Calculated properties

Within rev-vdW-DF2, the dissociation of adsorbed N2O into adsorbed NO and N on PF3-precovered Ir(111) (2.9 PF3 per nm²) (1.03 nm² cell) (remark: not checked against measurements) is found to have an energy of reaction with all species adsorbed separately of -1.19 eV.
the reaction Cu(hfac)(cod)* → Cu(cyclo[CH2CH2CHCHCH2CHCHCH])(hfac)* + H* on Al/Cu-terminated θ-CuAl2(101) (cod: 1,5-cyclooctadiene, hfac: hexafluoroacetylacetonate) was studied in rev-vdW-DF2 (remark: this method puts whole depositions too far uphill; a bond is so stretched that an adsorbate may be little more than its pieces), where its energy of reaction with all species adsorbed separately equals 0.11 eV.
Within r²SCAN+rVV10//rev-vdW-DF2, SiH3Cl(ads) → SiH2Cl(ads) + H(ads) on WSi2(112) (tetragonal, Si termination, O precoverage 12.9 nm⁻²) (1.24 nm² cell) (remark: not checked against measurements; the surface itself rearranges; it may split as it lands; may include a further rebuilding of the surface) is found to have an energy of reaction with all species adsorbed separately of -0.31 eV.
the reaction CF2C(O)CC(CF)O* → CC(O)CC(CF2)O* + F* on Al/Cu-terminated η2-CuAl(001) (axes b < c < a) was studied in optB88-vdW//rev-vdW-DF2 (remark: not checked against measurements), where its energy of reaction with all species adsorbed separately equals -2.43 eV.
Within rev-vdW-DF2, cyclo[C(CH)CHCHCHCH]* -> CHCHCHCHCCH* on Hf/N-terminated HfN(100) (remark: not checked against measurements) is found to have an energy of reaction with all species adsorbed separately of 0.79 eV.
the bond-breaking step SiH3SiH2SiH2* → SiH3SiH2* + SiH2* on the Mo/Si-terminated (110) slab of tetragonal MoSi2 was studied in rev-vdW-DF2 (remark: not checked against measurements; a bond is so stretched that an adsorbate may be little more than its pieces; an adsorbate has partly split), where its energy of reaction with all species adsorbed separately equals -0.18 eV.
Within rev-vdW-DF2, the decomposition of adsorbed HCO to adsorbed CH and adsorbed O on silicon-terminated HfSi(210) (indexed with b < c < a) (remark: not checked against measurements) is found to have an energy of reaction with all species adsorbed separately of -1.59 eV.
Within optB88-vdW//rev-vdW-DF2, the reaction Ni(tmeda)Cl2* + Al(CH3)3* → Ni(tmeda)Cl* + Al(CH3)3Cl* on Ni(111) (tmeda: tetramethylethylenediamine) (remark: this method puts whole depositions too far uphill; a bond is so stretched that an adsorbate may be little more than its pieces) is found to have an energy of reaction with all species adsorbed separately of -0.95 eV.
the dissociation of adsorbed Ru(dmbd)(CO)3 into adsorbed Ru(CO)3 and adsorbed dmbd on Ru(10-15) (dmbd: 2,3-dimethylbutadiene) was studied in RPBE//rev-vdW-DF2 (remark: this method puts whole depositions too far uphill), where its energy of reaction with all species adsorbed separately equals -1.39 eV.
The etch step *PH2 + *PH → *P + PH3(g) (PH3 forming from PH2 and a neighbouring PH; once the site has reacted with 3 HCl) on bare (110) surface of GaP (1.25 nm² cell) was studied in rev-vdW-DF2//r²SCAN+rVV10 (remark: not checked against measurements; other bonds change too; the initial surface may have a lower form), where its reaction energy (to the separated products, at the best site found) equals 0.74 eV.
the reaction CHCHC* → C2H2* + C* on Al-terminated NiAl(100) was studied in rev-vdW-DF2 (remark: not checked against measurements), where its energy of reaction with all species adsorbed separately equals -0.84 eV.
Within ωB97M-V//r²SCAN+rVV10, the reaction O-H* + O-SiF3* → (O)2SiF2* + HF (later ligand exchange; following O-H* + SiF4 → O-SiF3* + HF; the grafted Si is bonded to one O of the surface) on OH-terminated amorphous SiO2 (4.1 OH/nm²) (1.45 nm² cell) (remark: not checked against measurements; one patch of a glass that a learned potential made) is found to have a reaction energy ΔEr to the isolated products of 0.75 eV, a ΔE_rxn (adsorbed products, before desorption) of 0.39 eV and an E_des of the gaseous product of 0.36 eV.
H loss from cyclo[CH(CH3)CH2CH2CH2CH2]* to the surface, giving cyclo[C(CH3)CH2CH2CH2CH2]* + H*, on Rh(100) was studied in rev-vdW-DF2 (remark: not checked against measurements), where its energy of reaction with all species adsorbed separately equals -0.03 eV.
N(CH3)3 loss from AlH(N(CH3)3)* to give AlH* + N(CH3)3* on Ni2Al3(10-11) (Al-terminated) was studied in optB88-vdW//rev-vdW-DF2 (remark: this method puts whole depositions too far uphill), where its energy of reaction with all species adsorbed separately equals -0.18 eV.
Within optB88-vdW//rev-vdW-DF2, the reaction Ni(CH2CHCH2)2* → Ni(CH2CHCH2)(CH2CCH2)* + H* on Ni-terminated δ-Ni2Si(100) (axes b < a < c) precovered with 8.6 SiCl per nm² (1.05 nm² cell) (remark: this method puts whole depositions too far uphill; the surface itself rearranges; the layer rearranges into a lower form than its reference; an adsorbed state may be short-lived; the layer has a lower arrangement that the search missed) is found to have an energy of reaction with all species adsorbed separately of 1.46 eV.
Within RPBE//r²SCAN+rVV10, the ligand transfer F* + NbCl5 → Cl* + NbFCl4, which hands Cl to a top Zn atom (originally bonded to 5 F) on ZnF2(110) slab (1.65 nm² cell) (remark: not checked against measurements; the product has a lower form) is found to have a ΔE_rxn (separated reactants → separated products) of 0.12 eV and a desorption energy (E_des) of the gas-phase product of -0.01 eV.
the reaction Ta(CH3OH)(CH3O)4N* → Ta(CH3O)4N* + CH3OH* on N-terminated ε-TaN(10-11) was studied in rev-vdW-DF2 (remark: this method puts whole depositions too far uphill), where its energy of reaction with all species adsorbed separately equals -1.03 eV.
Within r²SCAN+rVV10, the reaction P-O + H2S → P-SH + H-O of one molecule with one P-O bond in BPSG oxide with atomic ratios B/Si = 3/14 and P/Si = 2/14 (simulation cell Si28B6P4O75) (at one 1.59 Å bond picked as typical, with the attacked P bonded to 4 O, and the leaving O to 1 P and 1 Si at an angle of 129° to the bond) (remark: this method missed its lab check on reaction energies; the glass is a bond-switching model) is found to have an overall reaction energy from the free gas molecule and guest-free glass to the product (negative if downhill) of 0.59 eV.
the reaction CH3C(CH3)NC(CH2)NCH(CH2)CH2* → CH3C(CH2)NC(CH2)NCH(CH2)CH2* + H* on Ni/Si-terminated NiSi(010) (axes b < a < c) was studied in r²SCAN+rVV10//rev-vdW-DF2 (remark: not checked against measurements), where its energy of reaction with all species adsorbed separately equals -0.83 eV.
Within rev-vdW-DF2, the dissociation of adsorbed HCOOH into adsorbed CHOH and O on (CH3)3CN-precovered Mo(110) (2.9 (CH3)3CN per nm²) (1.75 nm² cell) (remark: not checked against measurements) is found to have an energy of reaction with all species adsorbed separately of -1.42 eV.
The etch step *NH2 + *NH → *N + NH3(g) (NH3 forming from NH2 and a neighbouring NH; once the site has reacted with 3 HBr) on bare AlN(10-10) (0.93 nm² cell) was studied in HSE06-D3(BJ)//r²SCAN+rVV10 (remark: not checked against measurements; the initial surface may have a lower form), where its energy of reaction to form the isolated products equals 4.50 eV and its ΔE to the adsorbed products, before desorption equals 2.87 eV.
Within HSE06-D3(BJ)//r²SCAN+rVV10, the reaction O-SiH(NMe2)2* + H2O → O-SiH(NMe2)(OH)* + HNMe2 (co-reactant's ligand exchange; following O-H* + SiH(NMe2)3 → O-SiH(NMe2)2* + HNMe2; the grafted Si is bonded to one O of the surface) on hydroxylated monoclinic HfO2 (-111) with terminal and bridging OH densities of 2.3 and 2.3 nm⁻² respectively (1.31 nm² cell) (remark: not checked against measurements; the by-product is still bonded) is found to have an E(adsorbed products before desorption) − E(separated reactants) of -0.88 eV.
Within RPBE//rev-vdW-DF2, the reaction CHNH2* → CHNH* + H* on Al-terminated D023-ZrAl3(110) (remark: not checked against measurements) is found to have an energy of reaction with all species adsorbed separately of -0.43 eV.
Within r²SCAN+rVV10//rev-vdW-DF2, the reaction CHCHCHCHCO* → CCHCHCHCO* + H* on Pt(111) (remark: not checked against measurements) is found to have an energy of reaction with all species adsorbed separately of -0.19 eV.
Within rev-vdW-DF2, the surface reaction SiH3Cl(a) → SiH2Cl(a) + H(a) on the Si termination of Mo3Si(110) in the presence of 8.9 preadsorbed Si atoms per nm² (1.35 nm² cell) (remark: not checked against measurements) is found to have an energy of reaction with all species adsorbed separately of -0.92 eV.
NH3(a) → NH2(a) + H(a) on Si-terminated TaSi2(10-12) predosed to a coverage of 7.9 N atoms/nm² (1.53 nm² cell) was studied in optB88-vdW//rev-vdW-DF2 (remark: not checked against measurements; the surface itself rearranges; the search may have missed a lower arrangement of the layer; may include a further rebuilding of the surface), where its energy of reaction with all species adsorbed separately equals -1.01 eV.
the reaction Al(CH3)* → Al* + CH3* on Al/Rh-terminated RhAl(110) precovered with 15.8 Al per nm² (1.01 nm² cell) was studied in rev-vdW-DF2 (remark: this method puts whole depositions too far uphill; the surface itself rearranges), where its energy of reaction with all species adsorbed separately equals 0.30 eV.
the surface reaction CH2CO_ads → CH2_ads + CO_ads at the Al/Ru-terminated (110) surface of RuAl was studied in optB88-vdW//rev-vdW-DF2 (remark: not checked against measurements), where its energy of reaction with all species adsorbed separately equals -0.59 eV.
The etch step (*Ge)GeH3 → *GeH + GeH2(g) (GeH2 leaving; once the site has reacted with 2 H2) on H-Ge(111) surface with each top Ge atom singly terminated (1.25 nm² cell) was studied in rev-vdW-DF2//r²SCAN+rVV10 (remark: r2SCAN+rVV10 missed its lab check on desorption; may include the relief of strain in an etched pit), where its energy of reaction to form the isolated products equals 1.82 eV.
the reaction Ti(N(CH3)2)2Cl2* + SiI3* → Ti(N(CH3)2)2Cl* + SiClI3* on Si/Ti-terminated Ti5Si3(0001) was studied in RPBE//rev-vdW-DF2 (remark: this method puts whole depositions too far uphill; the program warned about an electronic state; an adsorbed state has a lower form, perhaps behind a barrier; a pose with a barely broken bond is lower), where its energy of reaction with all species adsorbed separately equals 1.75 eV.
The reaction Cl(g) + H* → HCl(g) (abstraction by a radical) at a surface Ge atom on hydrogen-terminated Ge(110) surface (1.36 nm² cell) was studied in HSE06-D3(BJ)//r²SCAN+rVV10 with a CCSD(T) cluster correction (remark: not checked against measurements), where its ΔE_rxn from the separated reactants to the separated products equals -1.28 eV, its energy of reaction from isolated reactants to adsorbed products, before any product desorbs equals -1.45 eV and its E_des of the gaseous product equals 0.17 eV.
Within rev-vdW-DF2//r²SCAN+rVV10, the etch step H(g) → H (on the site's own Si), with the surface's Si-Si parted (the first reaction of H• near the Si-Si back bond of (*Si)(*SiF)SiF2; once the site has reacted with 1 F2) on F-Si(110) surface with each top Si atom singly terminated (1.25 nm² cell) (remark: not checked against measurements) is found to have a product energy relative to the separated reactants of -1.35 eV.